First-principles data

gallium nitride, Ir on the Ga site (Ir_Ga), charge q = 0, electron spin 1, symmetry ≈ Cs by r²SCAN on HSE06 geometries -> net spin on all the Ga atoms 0.13 electrons, net spin on all the Ir atoms 1.20 electrons, net spin on all the N atoms 0.67 electrons